We ran LAK on r2SCAN geometries on an O atom (bonded to 2 In, 1 Ga and 1 Zn; 2.87 Å from the defect) (the higher in coupling of 2 such) at an O vacancy holding one H (charge +1; as H on metal; the missing O was bonded to 2 In and 1 Ga; nearest metals Ga at 1.9 Å, In at 2.0 Å, In at 2.4 Å, Ga at 3.3 Å and Zn at 3.4 Å) in amorphous InGaZnO₄ generated with a cooling rate of 3 K/ps (remark: such values missed their lab check; a learned potential made the glass; the sign means little, as η is near 1) and found that its NQCC C_Q for ¹⁷O is 2.24 MHz.